{"compound": "4H-SiC", "space_group": "P63mc", "system": "O on C's site next to Ti on Si's site, 4H polytype, charge +2, on the C site with 4 Si at 1.88 to 1.90 Å and the Si site with 4 C at 1.88 to 1.89 Å", "method": "DFT (r2SCAN)", "remark": "such values missed their lab check", "Si 2p binding-energy shift from the defect-free crystal in the initial-state approximation (average of 3 atoms 2.4 Å from the defect center) [eV]": 1.78, "initial-state C 1s core-level binding energy shift relative to the pristine crystal for an atom 2.5 Å from the defect center [eV]": 0.63, "C 1s binding-energy shift from the defect-free crystal in the initial-state approximation (average of 2 atoms 2.6 Å from the defect center) [eV]": 0.64, "initial-state C 1s core-level binding energy shift relative to the pristine crystal for an atom 2.9 Å from the defect center [eV]": 1.27, "C 1s binding-energy shift from the defect-free crystal in the initial-state approximation (average of 2 atoms 3.1 Å from the defect center) [eV]": 1.08, "C 1s binding-energy shift from the defect-free crystal in the initial-state approximation (average of 2 atoms 3.2 Å from the defect center) [eV]": 1.02}